Computed values

LaYTa$_2$O$_8$ (space group C2, monoclinic) by r²SCAN -> E$_f$ -3.53 eV per atom
B$_3$P$_2$N (space group P3m1, trigonal) by r²SCAN -> atomic volume 9.7 Å^3/atom
BiTeF (space group P6$_3$mc, hexagonal) by PBEsol -> E$_f$ -1.11 eV per atom
Y$_3$Sb$_2$Se (space group P-3m1, trigonal) by r²SCAN -> atomic volume 27.9 Å^3/atom
Al$_5$N$_2$As$_3$ (space group R3m, rhombohedral), lattice parameters set to Ga$_5$N$_2$As$_3$ values by SevenNet-0 (machine-learned potential) (remark: without LO-TO splitting) -> maximum zone-center phonon frequency (no LO-TO splitting) 634 1/cm
Na$_2$YSbSe$_4$ (space group P2/m, monoclinic) by r²SCAN -> mean Se-site bond distance (CN = 6) 2.955 angstrom
NaCaBN2 (space group I-4m2) by PBEsol -> K$_0$ 58 GPa
YNi$_3$Cu$_2$ (space group P6/mmm, hexagonal), (0001)-plane biaxial strain: +0.75% by r2SCAN+rVV10 -> atomic volume 13.6 Å^3/atom
YCoAl$_5$ (space group P4/mmm, tetragonal) by r2SCAN-L -> E$_f$ -0.48 eV per atom
titanite-type CaGe$_2$O$_5$ (space group C2/c, monoclinic), (001)-plane biaxial strain: +2% by HSE06+BSE -> index of refraction n at a wavelength of 589 nm accounting for electron-hole attraction 1.914
Y$_3$InN (space group Pm-3m, cubic) by PBEsol+SOC -> calculated bandgap 0.00 eV
Cs$_2$Ga$_2$Bi$_2$O (space group C2/m, monoclinic) by HSE06 -> average distance between Bi and its 3 nearest neighbours 2.838 angstrom
InSnF$_5$ (space group Immm, orthorhombic), +1.5% biaxial strain parallel to (001), zero out-of-plane strain by PBEsol -> calculated bandgap 2.04 eV
HfSiC$_2$ (space group Cm, monoclinic) by PBEsol -> lowest ω$_{opt}$(Γ) (< 0 if imaginary) 64.14 1/cm
MgCdZn2O4 (space group R3m) by MACE-MPA-0 (machine-learned potential) -> lowest ω$_{opt}$(Γ) (< 0 if imaginary) 46.53 1/cm
CsAgO$_2$ (space group Pmmm, orthorhombic) by LDA (remark: without LO-TO splitting) -> maximum zone-center phonon frequency (no LO-TO splitting) 571 1/cm